Simulation summary

- BiAlS3 in R3c: PBEsol mass per unit volume 5.269 g/cm3, average nearest-neighbor distance 2.458 angstrom, unit-cell parameter a 6.620 angstrom, length of lattice vector c 16.55 angstrom, mean Al-site bond distance (CN = 6) 2.437 angstrom
- GaHgIn₂Mg₂ in Pm: PBEsol mass per unit volume 6.970 g/cm3, average nearest-neighbor distance 2.924 angstrom, unit-cell parameter a 6.357 angstrom, cell parameter along the b axis 4.513 angstrom, length of lattice vector c 9.111 angstrom, β angle of the conventional unit cell 90.11 °
- AlGa₂InP₄ in Cm: PBE mass per unit volume 3.791 g/cm3, average nearest-neighbor distance 2.404 angstrom, unit-cell parameter a 14.74 angstrom, cell parameter along the b axis 3.962 angstrom, length of lattice vector c 6.859 angstrom, β angle of the conventional unit cell 117.6 °
- ordered InAs₀.₂Sb₀.₈ in R3m: PBE mass per unit volume 5.371 g/cm3, average nearest-neighbor distance 2.812 angstrom, unit-cell parameter a 4.633 angstrom, length of lattice vector c 56.69 angstrom, mean As-site bond distance (CN = 4) 2.757 angstrom
- AsGa₆P₄Sb in Cm: PBE mass per unit volume 4.499 g/cm3, average nearest-neighbor distance 2.413 angstrom, unit-cell parameter a 20.80 angstrom, cell parameter along the b axis 4.006 angstrom, length of lattice vector c 6.941 angstrom, β angle of the conventional unit cell 109.5 °
- Si₄TiW in Cmmm: r²SCAN mass per unit volume 6.959 g/cm3, average nearest-neighbor distance 2.619 angstrom, unit-cell parameter a 4.550 angstrom, cell parameter along the b axis 7.954 angstrom, length of lattice vector c 4.537 angstrom, mean Ti-site bond distance (CN = 10) 2.632 angstrom
- MgAl2SiO6 in P-3m1: PBE+D3(BJ) mass per unit volume 3.306 g/cm3, average nearest-neighbor distance 1.805 angstrom, unit-cell parameter a 2.906 angstrom, length of lattice vector c 13.90 angstrom, mean Mg-site bond distance (CN = 6) 2.033 angstrom
- NiS in F4̄3m: PBE mass per unit volume 4.688 g/cm3, average nearest-neighbor distance 2.186 angstrom, unit-cell parameter a 5.047 angstrom, mean Ni-site bond distance (CN = 4) 2.186 angstrom; vs expt.: NiS (millerite, R3m): density 5.41 g/cm³